Calculated properties

monoclinic RbNaH2O2 [Pm], Cs-on-Rb substitution, 1 out of 6 by revPBE+D3(BJ) (remark: doubtful: it includes the strain energy of another functional's geometry) → substitution energy 0.21 eV